Relaxed structures from a DFT study of La on Zr's site next to N on O's site in HfZrO4 (Pc); polar orthorhombic phase, Hf and Zr in alternate (001) planes, at a 3-fold site of O

They can include metastable forms, forms that only their symmetry keeps from distorting, and reference structures, such as a clean host or a free molecule. Many lattices were held, and may come from another functional. Learned potentials proposed many of the starting structures, and made any amorphous part.

A supercell with the defect (16 Hf, 1 La, 1 N, 63 O and 15 Zr atoms), relaxed in r2SCAN:
96
Lattice="10.5309 0 -0.0159 -0.0154 5.0511 10.1562 5.2654 -10.1022 -0.008" pbc="T T T"
Hf 10.701 -8.951 -0.001
Hf 5.462 -8.887 0.006
Hf 8.132 -6.234 -0.007
O 11.917 -5.267 1.229
O 3.993 -4.912 1.177
O 6.786 -0.082 1.17
O 9.363 0.218 1.245
O 3.975 0.262 1.208
O 9.324 -4.849 1.267
O 1.41 -0.175 1.277
O 6.606 -4.986 1.363
O 3.207 -2.251 1.732
O 11.198 -7.958 1.824
O 5.99 -7.843 1.79
O 13.844 -7.2 1.806
O 8.549 -7.15 1.834
N 6.067 -3.633 1.842
O 11.144 -2.91 1.795
O 8.508 -2.07 1.788
Zr 10.389 -6.263 2.536
Zr 12.96 -3.904 2.495
La 5.266 -1.434 2.52
Zr 10.391 -1.153 2.498
Zr 2.52 1.161 2.541
Zr 7.773 1.204 2.537
Zr 5.088 -6.17 2.561
Zr 7.996 -3.766 2.706
O 11.767 -5.256 3.804
O 3.857 -4.851 3.806
O 1.228 -0.204 3.806
O 3.862 0.167 3.837
O 9.184 0.194 3.805
O 6.578 -5.319 3.874
O 9.198 -4.942 3.878
O 6.619 -0.116 3.875
O 9.688 -2.301 4.234
O 15.079 -7.226 4.345
O 12.392 -2.851 4.327
O 12.441 -7.877 4.372
O 9.805 -7.287 4.36
O 7.103 -2.789 4.358
O 1.933 2.132 4.414
O 4.479 -2.267 4.607
Hf 10.713 1.178 5.046
Hf 8.075 -6.275 5.094
Hf 13.339 -6.219 5.065
Hf 5.463 -3.947 5.099
Hf 10.721 -3.894 5.065
Hf 2.802 -1.177 5.083
Hf 8.086 -1.12 5.08
Hf 5.438 1.146 5.069
O 11.941 -5.243 6.32
O 9.312 -4.863 6.338
O 14.58 -4.87 6.329
O 11.911 -0.2 6.316
O 4.033 0.19 6.333
O 9.309 0.194 6.325
O 6.694 -5.262 6.372
O 6.67 -0.21 6.368
O 5.943 -2.933 6.933
O 11.191 -2.882 6.862
O 8.586 -2.163 6.876
O 5.921 2.137 6.919
O 0.662 2.165 6.888
O 3.314 2.885 6.94
O 8.571 2.893 6.901
O 3.256 -2.126 6.976
Zr 10.368 -6.222 7.597
Zr 15.642 -6.229 7.611
Zr 7.747 -3.869 7.618
Zr 12.987 -3.857 7.61
Zr 5.088 -1.217 7.581
Zr 10.367 -1.177 7.598
Zr 2.437 1.175 7.591
Zr 7.723 1.195 7.616
O 3.834 0.187 8.842
O 6.482 -5.224 8.911
O 11.747 -5.24 8.857
O 9.13 -4.862 8.863
O 14.39 -4.836 8.868
O 6.499 -0.246 8.919
O 11.748 -0.191 8.869
O 9.122 0.201 8.89
O 12.399 -2.861 9.418
O 4.529 -2.177 9.44
O 1.883 2.196 9.416
O 7.136 2.205 9.409
O 9.795 2.869 9.437
O 7.199 -2.858 9.458
O 9.785 -2.165 9.455
O 4.554 2.912 9.504
Hf 5.357 1.142 9.994
Hf 13.315 -1.179 10.114
Hf 10.694 1.172 10.126
Hf 2.773 3.905 10.15
Hf 8.072 3.907 10.088

A supercell with the defect (16 Hf, 1 La, 1 N, 63 O and 15 Zr atoms), relaxed in HSE06:
96
Lattice="10.5309 0 -0.0159 -0.0154 5.0511 10.1562 5.2654 -10.1022 -0.008" pbc="T T T"
Hf 5.462 -8.881 0.017
Hf 10.702 -8.947 0.01
Hf 8.139 -6.242 -0.005
Hf 2.788 -1.151 0.001
O 11.931 -5.253 1.237
O 4.012 -4.932 1.188
O 6.794 -0.08 1.18
O 3.984 0.249 1.212
O 9.375 0.208 1.25
O 9.334 -4.861 1.273
O 1.423 -0.166 1.286
O 6.605 -4.962 1.388
O 3.227 -2.278 1.71
O 11.212 -7.942 1.809
O 6.003 -7.829 1.777
O 8.567 -7.171 1.816
O 13.857 -7.221 1.794
N 6.089 -3.617 1.826
O 11.161 -2.891 1.778
O 8.531 -2.085 1.772
Zr 10.385 -6.267 2.545
Zr 12.959 -3.9 2.506
La 5.264 -1.431 2.535
Zr 10.39 -1.153 2.506
Zr 7.77 1.206 2.549
Zr 5.087 -6.181 2.574
Zr 2.523 1.157 2.551
Zr 7.995 -3.753 2.719
O 11.751 -5.243 3.806
O 3.843 -4.868 3.806
O 1.217 -0.194 3.811
O 3.847 0.156 3.845
O 9.173 0.182 3.807
O 6.558 -5.305 3.886
O 9.182 -4.953 3.878
O 6.609 -0.102 3.887
O 9.671 -2.317 4.212
O 9.793 -7.298 4.342
O 15.068 -7.241 4.332
O 7.09 -2.77 4.342
O 12.378 -2.84 4.311
O 12.432 -7.861 4.352
O 1.922 2.145 4.392
O 4.46 -2.285 4.587
Hf 8.068 -6.276 5.099
Hf 13.337 -6.223 5.075
Hf 5.459 -3.939 5.111
Hf 10.717 -3.889 5.07
Hf 2.802 -1.185 5.095
Hf 8.081 -1.118 5.09
Hf 5.437 1.155 5.082
Hf 10.715 1.181 5.055
O 11.951 -5.227 6.326
O 9.322 -4.872 6.344
O 14.593 -4.881 6.334
O 11.924 -0.186 6.326
O 4.048 0.176 6.343
O 9.32 0.183 6.329
O 6.706 -5.249 6.385
O 6.683 -0.194 6.382
O 11.203 -2.862 6.846
O 5.956 -2.912 6.918
O 8.598 -2.175 6.864
O 0.676 2.182 6.875
O 5.936 2.16 6.901
O 3.326 2.868 6.919
O 8.584 2.879 6.887
O 3.271 -2.142 6.966
Zr 10.361 -6.218 7.604
Zr 15.641 -6.229 7.62
Zr 7.745 -3.863 7.627
Zr 12.981 -3.852 7.619
Zr 5.087 -1.217 7.596
Zr 10.364 -1.176 7.604
Zr 2.436 1.18 7.602
Zr 7.719 1.206 7.627
O 6.469 -5.213 8.916
O 11.731 -5.228 8.861
O 9.114 -4.872 8.864
O 14.374 -4.849 8.867
O 6.484 -0.231 8.928
O 11.734 -0.181 8.873
O 3.822 0.178 8.851
O 9.109 0.19 8.89
O 12.391 -2.852 9.404
O 7.19 -2.846 9.44
O 4.521 -2.189 9.427
O 9.776 -2.176 9.439
O 1.872 2.207 9.396
O 7.125 2.218 9.392
O 9.784 2.858 9.418
O 4.541 2.899 9.475
Hf 5.349 1.146 10.004
Hf 13.316 -1.184 10.128
Hf 10.693 1.177 10.134
Hf 8.071 3.904 10.094

A supercell with the defect (16 Hf, 1 La, 1 N, 63 O and 15 Zr atoms), relaxed in PBEsol:
96
Lattice="10.5309 0 -0.0159 -0.0154 5.0511 10.1562 5.2654 -10.1022 -0.008" pbc="T T T"
Hf 10.703 -8.954 -0.001
Hf 5.463 -8.886 0.004
Hf 8.138 -6.237 -0.008
O 11.92 -5.264 1.238
O 3.999 -4.916 1.187
O 6.784 -0.087 1.179
O 3.977 0.255 1.217
O 9.328 -4.852 1.276
O 1.412 -0.174 1.284
O 9.362 0.219 1.252
O 6.603 -4.956 1.384
O 3.219 -2.263 1.718
O 11.204 -7.953 1.817
O 5.997 -7.834 1.783
O 8.555 -7.158 1.827
O 13.85 -7.207 1.802
O 11.154 -2.904 1.789
O 8.522 -2.076 1.775
N 6.067 -3.619 1.853
Zr 10.386 -6.261 2.534
Zr 12.96 -3.904 2.497
La 5.26 -1.437 2.528
Zr 10.388 -1.153 2.496
Zr 2.518 1.157 2.54
Zr 7.769 1.201 2.536
Zr 5.084 -6.17 2.562
Zr 8 -3.751 2.719
O 11.762 -5.256 3.808
O 3.849 -4.856 3.812
O 1.224 -0.205 3.81
O 3.859 0.163 3.841
O 9.181 0.191 3.808
O 6.573 -5.319 3.877
O 9.194 -4.947 3.882
O 6.614 -0.118 3.879
O 9.673 -2.313 4.212
O 15.078 -7.226 4.339
O 12.386 -2.85 4.318
O 12.44 -7.879 4.361
O 9.803 -7.289 4.35
O 7.096 -2.784 4.359
O 1.933 2.129 4.403
O 4.469 -2.274 4.594
Hf 10.714 1.178 5.045
Hf 8.074 -6.278 5.093
Hf 13.337 -6.222 5.066
Hf 5.461 -3.95 5.094
Hf 10.72 -3.895 5.062
Hf 2.801 -1.177 5.086
Hf 8.086 -1.117 5.082
Hf 5.438 1.146 5.07
O 11.939 -5.24 6.327
O 9.31 -4.863 6.345
O 14.579 -4.87 6.336
O 11.911 -0.198 6.326
O 4.035 0.188 6.343
O 9.31 0.194 6.332
O 6.693 -5.261 6.379
O 6.671 -0.208 6.378
O 5.947 -2.926 6.925
O 11.197 -2.875 6.853
O 8.593 -2.167 6.872
O 5.927 2.144 6.912
O 0.667 2.171 6.882
O 3.319 2.88 6.934
O 8.576 2.888 6.897
O 3.262 -2.13 6.973
Zr 10.364 -6.22 7.595
Zr 15.639 -6.226 7.608
Zr 7.742 -3.869 7.615
Zr 12.984 -3.857 7.608
Zr 5.087 -1.215 7.586
Zr 10.366 -1.176 7.598
Zr 2.432 1.176 7.594
Zr 7.719 1.195 7.618
O 3.83 0.188 8.85
O 6.479 -5.224 8.913
O 11.744 -5.241 8.86
O 9.127 -4.86 8.866
O 14.388 -4.833 8.869
O 6.497 -0.246 8.928
O 11.745 -0.192 8.875
O 9.12 0.201 8.893
O 7.198 -2.859 9.448
O 12.398 -2.864 9.411
O 4.529 -2.175 9.435
O 9.785 -2.166 9.448
O 1.882 2.196 9.407
O 7.134 2.203 9.404
O 9.794 2.871 9.427
O 4.552 2.915 9.488
Hf 5.355 1.148 9.998
Hf 13.316 -1.179 10.115
Hf 10.694 1.173 10.126
Hf 2.775 3.906 10.147
Hf 8.071 3.908 10.085

A supercell with the defect (16 Hf, 1 La, 1 N, 63 O and 15 Zr atoms), relaxed in RPBE:
96
Lattice="10.5309 0 -0.0159 -0.0154 5.0511 10.1562 5.2654 -10.1022 -0.008" pbc="T T T"
Hf 10.7 -8.956 -0.011
Hf 5.461 -8.891 -0.006
O 11.9 -5.282 1.224
O 3.975 -4.897 1.173
O 6.77 -0.096 1.169
O 9.347 0.227 1.242
O 3.966 0.268 1.207
O 9.308 -4.842 1.259
O 1.396 -0.186 1.27
O 6.588 -4.983 1.358
O 11.185 -7.971 1.844
O 5.979 -7.855 1.808
O 13.831 -7.189 1.828
O 11.13 -2.925 1.818
O 3.192 -2.233 1.759
O 8.491 -2.062 1.812
O 8.532 -7.138 1.852
N 6.038 -3.631 1.855
Zr 10.385 -6.261 2.525
Zr 12.961 -3.911 2.482
La 5.262 -1.442 2.502
Zr 10.388 -1.152 2.491
Zr 2.517 1.155 2.53
Zr 7.768 1.196 2.526
Zr 5.079 -6.174 2.552
Zr 7.983 -3.784 2.679
O 11.777 -5.274 3.794
O 3.864 -4.834 3.8
O 1.239 -0.217 3.794
O 3.877 0.175 3.819
O 9.191 0.213 3.793
O 6.588 -5.339 3.853
O 9.206 -4.923 3.867
O 6.621 -0.139 3.856
O 12.423 -2.876 4.344
O 9.73 -2.258 4.269
O 12.462 -7.906 4.392
O 9.826 -7.266 4.376
O 15.098 -7.202 4.363
O 7.136 -2.821 4.374
O 1.956 2.108 4.431
O 4.515 -2.237 4.621
Hf 10.713 1.177 5.037
Hf 8.079 -6.274 5.085
Hf 13.336 -6.219 5.057
Hf 5.465 -3.951 5.082
Hf 10.725 -3.889 5.057
Hf 2.806 -1.175 5.071
Hf 8.089 -1.122 5.069
Hf 5.438 1.138 5.055
O 11.925 -5.257 6.318
O 14.563 -4.854 6.325
O 9.297 -4.85 6.333
O 11.896 -0.215 6.308
O 4.017 0.204 6.327
O 9.293 0.21 6.321
O 6.678 -5.276 6.362
O 6.655 -0.222 6.36
O 11.181 -2.895 6.884
O 8.573 -2.15 6.899
O 5.905 2.123 6.944
O 11.179 2.153 6.894
O 8.558 2.906 6.923
O 5.932 -2.947 6.953
O 3.245 -2.115 6.991
O 3.301 2.9 6.963
Zr 10.364 -6.218 7.586
Zr 15.634 -6.222 7.598
Zr 7.742 -3.874 7.606
Zr 12.985 -3.861 7.598
Zr 5.086 -1.216 7.569
Zr 10.361 -1.173 7.586
Zr 2.433 1.171 7.577
Zr 7.717 1.19 7.604
O 11.757 -5.257 8.847
O 3.841 0.198 8.829
O 6.491 -5.242 8.897
O 9.14 -4.848 8.855
O 14.4 -4.82 8.86
O 6.51 -0.264 8.909
O 11.756 -0.206 8.857
O 9.131 0.215 8.878
O 12.419 -2.886 9.434
O 1.907 2.17 9.433
O 7.158 2.181 9.426
O 7.217 -2.882 9.472
O 4.548 -2.155 9.454
O 9.806 -2.147 9.467
O 4.577 2.938 9.528
O 9.817 2.892 9.454
Hf 5.358 1.146 9.982
Hf 8.118 -1.185 10.138
Hf 13.313 -1.179 10.101
Hf 10.696 1.171 10.116
Hf 2.773 3.903 10.141
Hf 8.071 3.906 10.081
